Calculated properties

crystal & symmetry & case & functional & remark & result & observed \\
\hline
tetragonal Au1 Cu1 Ge1 Se4 Zn1 & I-4 & on the lattice of CuAuZnGeS4 & DFT (r2SCAN) & - & average distance from each atom to its closest neighbor 2.317 Å; avg. NN distance at the Se site (4 neighbors) 2.345 Å & - \\
ZrMo2SiC4 & P3m1 & - & LAK & - & density of electronic states g(E) within roughly 0.2 eV on either side of the Fermi level 0.313 states/eV per atom & - \\
triclinic Ga1 I4 In3 Te4 & P1 & - & HSE06+D3(BJ) & - & bulk elastic modulus 19 GPa & - \\
hexagonal Ti1 Zr1 & P-6m2 & 3 + 3 superlattice & HSE12 & - & calculated bandgap 0.0 eV & - \\
tetragonal Au2 Hf1 Zr1 & P4mm & - & DFT (PBEsol) & - & volume 19 Å³ per atom & - \\
cubic Ir1 Sn2 & Fm-3m & - & HISS+SOC & - & calculated bandgap 0.0 eV & band gap 0 eV (a metal, no gap) \\
monoclinic Ba2 I1 Pt1 & P2_1/m & - & DFT (PBEsol) & - & ρ 7.094 g/cc; average distance from each atom to its closest neighbor 3.239 Å; lattice parameter a 6.431 Å; b-axis lattice constant 4.703 Å; c 9.380 Å; conventional unit cell angle β 100.1 degrees & - \\
monoclinic zinc molybdenum oxide (ZnMoO4) & P2_1/c & - & DFT (r2SCAN) & - & formation energy -1.9 eV/atom & ZnMoO4 (P-1): formation enthalpy -1139.7 kJ/mol, or -1.9687 eV/atom \\
AlPdGa & P-6m2 & - & DFT (r2SCAN) & without LO-TO splitting & highest-frequency Γ mode without LO–TO splitting 230 cm-1 & - \\
hexagonal CGSe (CuGaSe2) & P6_3/mmc & - & DFT (r2SCAN) & - & formation energy -0.3 eV/atom & CuGaSe2 (I-42d): formation enthalpy -316.6 kJ/mol \\
tetragonal Mn1 Sb1 Ti1 & P4/nmm & - & MS0 & - & volume 17 Å³ per atom & - \\
cubic In1 La1 Pt4 & F-43m & - & DFT (PBEsol) & - & formation energy -0.8 eV/atom & - \\